First-principles data

Calculations on RuPdSn8 (I-4c2) with SevenNet-0 (machine-learned potential) yield a bulk modulus of 57 GPa.

With LDA, we obtain for monoclinic Bi3Sb (Pm, No. 6) a bulk modulus of 41 GPa.

Calculations on orthorhombic Fe2PdPt3Ni2 (Cmmm, No. 65) with SevenNet-0 (machine-learned potential) yield a bulk modulus of 160 GPa.

Calculations on Ca4AsNbS8 (C2/m) with GGA-PBE yield a bulk modulus of 52 GPa.

With GGA-PBEsol, we obtain for hexagonal TaVN2 (P-6m2, No. 187) a bulk modulus of 351 GPa.

With GGA-PBE, we obtain for CuPt-ordered InGaAs2 (R3m) a bulk modulus of 53 GPa.

Calculations on rhombohedral CaZnAsI (R3m, No. 160) with PET-MAD-S 1.6+D3(BJ) (machine-learned potential) (remark: doubtful: it relaxed to a cell whose proportions differ from the given one's by over 8%) yield a bulk modulus of 29 GPa.

Calculations on monoclinic ZrTa3Si8 (Cm, No. 8) with SevenNet-l3i5 (machine-learned potential) yield a bulk modulus of 170 GPa.

Calculations on orthorhombic CaMnAsBr (Pmm2, No. 25) with PET-OMat-S (machine-learned potential) (remark: not the ground state) yield a bulk modulus of 34 GPa.

When HfGeO4 (I41/a) is measured, the bulk modulus is 242 GPa. With GGA-PBE, we obtain for orthorhombic hafnium germanate (Cmmm, No. 65) a bulk modulus of 208 GPa.

Calculations on hexagonal NbMoRh6 (P-6m2, No. 187) with SevenNet-0 (machine-learned potential) yield a bulk modulus of 244 GPa.

With revPBE, we obtain for rhombohedral BaSnTe2 (R-3m, No. 166) a bulk modulus of 31 GPa.